Computed values

formula, case, functional, remark, result
amorphous InGaZnO4 generated with a cooling rate of 3 K/ps, metal with a share of the trapped electrons at interstitial H (charge -1; with two electrons trapped on metals), HSE06 on r²SCAN geometries, "such values missed their lab check, which had only other elements; a learned potential made the glass; some sites may ionize in a larger cell; some sites aren't minima in HSE06; most sites include a lasting rearrangement of the glass; most sites are probably less stable than at charge +1", "mean abs(C_Q) of ¹¹⁵In over 28 sites where the atom is In 318 MHz; ¹¹⁵In quadrupole coupling e²qQ/h (C_Q), smallest magnitude among 28 sites occupied by In 112 MHz; ¹¹⁵In nuclear quadrupole coupling constant C_Q (absolute value, maximum over 28 indium sites) 526 MHz; 1σ variation over 28 In sites in the unsigned ¹¹⁵In NMR quadrupolar coupling C_Q 98 MHz; site-averaged magnitude of C_Q for ¹¹⁵In coordinated to 3 O (6 sites) 327 MHz; site-averaged magnitude of C_Q for ¹¹⁵In coordinated to 4 O (16 sites) 341 MHz"
"gaseous 2,2,6,6-tetramethyl-3,5-heptanedione (enol) (Hthd)", "C atom (bonded to 3 H and C; C-C 1.54 Å; the higher in binding energy of 2 such; one of 2 alike), molecule in vacuo", HSE06 ΔSCF on r²SCAN+rVV10 geometries, -, binding energy Eb of the carbon 1s level with respect to the vacuum level on a scale anchored to one measured peak 290.47 eV; carbon 1s core-electron binding energy shift (ΔCEBE) from C bonded to 4 H in gaseous CH4 -0.37 eV
interstitial F in amorphous In-Ga-Zn oxide (In:Ga:Zn = 1:4:1), "at a site where it rests at charge -1 as a fluoride ion, with F bonded to Ga at 1.94 Å, In at 2.32 Å, Fermi level at the conduction band minimum, against ½F2", HSE06 (relaxed in HSE06), a learned potential made the glass; not checked against measurements; one site in one model, "defect formation energy, q = -1 -3.30 eV"
"hydroxylated monoclinic HfO2(-111), with 2.3 terminal OH and 2.3 bridging OH per nm²", "band of the C-C stretch of CH bonded to two C (the 2nd highest in wavenumber of 3 such; one mode per cell) at the reacting site after the step OH* + aniline → NHPh* + H2O, 1.3 nm² cell", r²SCAN+rVV10, such values missed their lab check in r2SCAN+rVV10; the product may have lower forms, band position (harmonic approximation) 1367 1/cm